Calculated properties

At the DFT-r2SCAN level, Sc2Ir5ZnB2 [No. 127] (NM calculation) shows a theoretical density of 14.24 g/cm3, an atomisation energy per atom of 6.60 eV/atom and a total density of states (TDOS) at E_F of 0.305 per eV per atom.